{"compound": "4H-silicon carbide", "system": "complex formed by vanadium substituting for Si and F substituting for C, 4H polytype, charge -1, spin 3/2, on the hexagonal site of Si and the quasi-cubic site of C, about Cs symmetry, nucleus: Si with 4 C at 1.84 to 1.91 Å, 3.08 Å from the atom with the most spin, mean of 2 alike", "method": "hybrid DFT (HSE06)", "remark": "the isotropic part lacks core polarization", "Si-29 contact hyperfine constant [MHz]": -13.5, "²⁹Si anisotropic hyperfine parameter b (with A∥ = a + 2b) [MHz]": -0.39}
{"compound": "diamond cubic silicon", "system": "(S_Si + Ge_Si) complex, charge +1, spin 1/2, about C3v symmetry, nucleus: Si with 4 Si at 2.35 to 2.36 Å, 7.97 Å from the atom with the most spin, mean of 3 alike", "method": "r²SCAN on HSE06 geometries", "remark": "the isotropic part lacks core polarization", "Si-29 contact hyperfine constant [MHz]": -11.8, "²⁹Si anisotropic hyperfine parameter b (with A∥ = a + 2b) [MHz]": -0.55}